Simulation summary

With r²SCAN+rVV10, we obtain for neutral H at an interstitial site in Mn2Zn5Ga (Pbam, orthorhombic) (supercell of 32 atoms) an electronic DOS in a window of about ±0.4 eV centered on the Fermi energy of 0.350 states/eV per atom, a degree of spin polarisation around EF of -30.34 %, a M_tot per cell of 24.49 μB and a largest atomic spin magnetic moment of 3.487 μB.
With HSE12s, we obtain for NiSe (P-3m1, trigonal) an electronic DOS in a window of about ±0.4 eV centered on the Fermi energy of 0.610 states/eV per atom.
Calculations on TaW6Al (P4/mmm, tetragonal) with TASK yield an electronic DOS in a window of about ±0.4 eV centered on the Fermi energy of 0.624 states/eV per atom.
Calculations on NiAs-type TiSe (P6_3/mmc, hexagonal) with HISS (remark: doubtful: the k-mesh, or the interpolation on it, may be too coarse) yield an electronic DOS in a window of about ±0.4 eV centered on the Fermi energy of 0.385 states/eV per atom.
With HSE06, we obtain for a Tl-for-Ga substitution in Ir2InGa (P4/mmm, tetragonal) (substitution level 1/8) an electronic DOS in a window of about ±0.4 eV centered on the Fermi energy of 0.247 states/eV per atom.
With r²SCAN, we obtain for a Br-for-Se substitution (next to 3 Sn) in TaSn3S4Se4 (P2/m, monoclinic) (substitution level 1/8) an electronic DOS in a window of about ±0.4 eV centered on the Fermi energy of 0.269 states/eV per atom.
With optB88-vdW, we obtain for a Mn-for-Cu substitution in tetra-auricupride (AuCu) (substitution level 1/16) an electronic DOS in a window of about ±0.4 eV centered on the Fermi energy of 0.308 states/eV per atom, a degree of spin polarisation around EF of -9.47 %, a M_tot per cell of 4.177 μB and a largest atomic spin magnetic moment of 3.808 μB.
Calculations on neutral H at an interstitial site in SrCa3Zn8 (P3m1, trigonal) (supercell of 36 atoms) with SG4 yield an electronic DOS in a window of about ±0.4 eV centered on the Fermi energy of 0.451 states/eV per atom.
Calculations on a neutral Nb vacancy in TiNbZnSn (Pmmm, orthorhombic) (supercell of 32 atoms) with HSE12s yield an electronic DOS in a window of about ±0.4 eV centered on the Fermi energy of 0.400 states/eV per atom.
With HISS, we obtain for Sb substituting for V in C15 TaV2 (Fd-3m) (1 in 16) an electronic DOS in a window of about ±0.4 eV centered on the Fermi energy of 0.459 states/eV per atom.
Calculations on a Hf-for-Zr substitution (10-fold site) in Zr2CuSi4 (Cmcm, orthorhombic) (25% Hf doping) with r²SCAN+SOC yield an electronic DOS in a window of about ±0.4 eV centered on the Fermi energy of 0.258 states/eV per atom.
Calculations on a Rh-for-Si substitution in Heusler Co2FeSi (substitution level 1/8) with PBEsol (remark: doubtful) yield an electronic DOS in a window of about ±0.4 eV centered on the Fermi energy of 0.912 states/eV per atom and a M_tot per cell of 41.42 μB.
Calculations on Cu4Sn (P4/nbm, tetragonal) with SCAN yield an electronic DOS in a window of about ±0.4 eV centered on the Fermi energy of 0.280 states/eV per atom.
Calculations on Rb substituting for Cs in Cs2WClBr5 (I4mm) (1 in 8) with HSE06 (remark: doubtful: it relaxed to a cell whose proportions differ from the given one's by over 8%) yield an electronic DOS in a window of about ±0.4 eV centered on the Fermi energy of 0.175 states/eV per atom.
Calculations on In6GaTe4Se3 (Cm, monoclinic) with r²SCAN yield an electronic DOS in a window of about ±0.4 eV centered on the Fermi energy of 0.387 states/eV per atom.
Calculations on Mg2TiGa (P4/mmm, tetragonal) with rMS-RPBEl yield an electronic DOS in a window of about ±0.4 eV centered on the Fermi energy of 0.547 states/eV per atom.
With N12, we obtain for a neutral Cd vacancy (12-fold site) in YbCd2 (P63/mmc) (36-atom cell) an electronic DOS in a window of about ±0.4 eV centered on the Fermi energy of 0.480 states/eV per atom.
With r²SCAN, we obtain for La substituting for Ba in Ba2AuGa3Al4 (P-4m2) (1 in 8) an electronic DOS in a window of about ±0.4 eV centered on the Fermi energy of 0.315 states/eV per atom.
Calculations on an As-for-Si substitution (site 3 of 5) in Sn8Ge3Si5 (Pm, monoclinic) (substitution level 1/10) with HSE06 yield an electronic DOS in a window of about ±0.4 eV centered on the Fermi energy of 0.108 states/eV per atom.
With r²SCAN, we obtain for HfTiSi (P31m, trigonal) an electronic DOS in a window of about ±0.4 eV centered on the Fermi energy of 0.569 states/eV per atom.
Calculations on a Sb-for-Ir substitution in Nb3Ir (Pm-3n, cubic) (substitution level 1/8) with HSE06 yield an electronic DOS in a window of about ±0.4 eV centered on the Fermi energy of 0.550 states/eV per atom.
With r²SCAN, we obtain for a neutral Ge-on-Sn antisite in SnGe7 (C2/m, monoclinic) (supercell of 32 atoms) an electronic DOS in a window of about ±0.4 eV centered on the Fermi energy of 0.034 states/eV per atom.
Calculations on NbCoTe2 (Cmce, orthorhombic) with r²SCAN+D3(BJ) yield an electronic DOS in a window of about ±0.4 eV centered on the Fermi energy of 0.816 states/eV per atom.
With r²SCAN, we obtain for an Ag-for-Pt substitution (next to 4 Mg and 8 Pt) in MgPt3 (Cmmm, orthorhombic) (2.78% Ag doping) an electronic DOS in a window of about ±0.4 eV centered on the Fermi energy of 0.608 states/eV per atom.